Computed values

zb-AlN:Ca,Ta with Ca on 25% and Ta on 12.5% of cation sites, cell and ions relaxed to zero stress, single Al₃₀Ca₁₂Ta₆N₄₈ SQS cell | r²SCAN+rVV10 | mean Bader charge on Al atoms: 2.48 e | mean Bader charge on Ta atoms: 2.45 e | mean Bader charge on Ca atoms: 1.44 e | mean Bader charge on N atoms: -2.21 e
layered hexagonal (held flat) Al0.75Sc0.25N with Ga on 16.7% of the cation sites, clamped to the wurtzite phase's (0001) plane at -1% biaxial strain, one quasi-random Al28Sc12Ga8N48 cell | r²SCAN+rVV10 | mean Bader charge on Al atoms: 2.52 e | mean Bader charge on Ga atoms: 1.70 e | mean Bader charge on Sc atoms: 1.85 e | mean Bader charge on N atoms: -2.21 e
wurtzite AlN with Ca on 8.33% of the cation sites and Ti on 8.33% of the cation sites, (0001) film at -1% biaxial strain, one quasi-random Al40Ca4Ti4N48 cell | r²SCAN+rVV10 | mean Bader charge on Al atoms: 2.50 e | mean Bader charge on Ca atoms: 1.42 e | mean Bader charge on Ti atoms: 2.05 e | mean Bader charge on N atoms: -2.37 e
Al-substituted polar orthorhombic Hf₀.₅Zr₀.₅O₂ with Al on 6.25% of cation sites and 1.56% of the O sites vacant to compensate it, epitaxial constraint: polar phase (111), biaxial strain +1%, orientation of lowest energy for this phase, 1 SQS, Hf₁₅Zr₁₅Al₂O₆₃ | r²SCAN+rVV10 | mean Bader charge on Al atoms: 2.59 e | mean Bader charge on Hf atoms: 2.73 e | mean Bader charge on Zr atoms: 2.69 e | mean Bader charge on O atoms: -1.37 e
wurtzite Al₀.₇₅Sc₀.₂₅N doped with Zr (6.25% of cation sites), charge-compensated by cation vacancies (2.08% of cation sites), (0001) film, equibiaxial strain +2%, one SQS realization, cell contents Al₃₂Sc₁₂Zr₃N₄₈ | r²SCAN+rVV10 | mean Bader charge on Al atoms: 2.49 e | mean Bader charge on Sc atoms: 1.90 e | mean Bader charge on Zr atoms: 2.33 e | mean Bader charge on N atoms: -2.28 e
AlN:Ca (rock salt, 18.8 cation% Ca, 6.25% of N sites vacant for charge compensation), cell and ions relaxed to zero stress, single Al₃₉Ca₉N₄₅ SQS cell | r²SCAN+rVV10 | mean Bader charge on Al atoms: 2.50 e | mean Bader charge on Ca atoms: 1.42 e | mean Bader charge on N atoms: -2.45 e
Gd-doped wurtzite Al₀.₈₃Sc₀.₁₇N with Gd on 16.7% of cation sites, cell and ions relaxed to zero stress, single Al₃₂Sc₈Gd₈N₄₈ SQS cell | r²SCAN+rVV10 | mean Bader charge on Al atoms: 2.48 e | mean Bader charge on Gd atoms: 1.85 e | mean Bader charge on Sc atoms: 1.89 e | mean Bader charge on N atoms: -2.28 e
Al-substituted polar orthorhombic ZrO₂ with Al on 6.25% of cation sites and 1.56% of the O sites vacant to compensate it, (001) film, equibiaxial strain -3%, one SQS realization, cell contents Zr₃₀Al₂O₆₃ | r²SCAN+rVV10 | mean Bader charge on Al atoms: 2.60 e | mean Bader charge on Zr atoms: 2.68 e | mean Bader charge on O atoms: -1.36 e